When polar orthorhombic (Pca21) Hf0.5Zr0.5O2 with Mg on 6.25% of the cation sites and compensating vacancies on 3.12% of the O sites ((111) film at +2% biaxial strain, one quasi-random Hf15Zr15Mg2O62 cell, uniform polarization reversal with the polar and spacer layers swapping roles) is calculated with r2SCAN+rVV10 (remark: not checked against measurements), the switching barrier is 40.4 meV per formula unit, the energy of the reversed state relative to the start, with the dopants left in place is 30.9 meV per formula unit, the spontaneous polarization (half the charge switched along c) is 40.7 μC/cm² and the spontaneous polarization (normal to the film) is 23.1 μC/cm².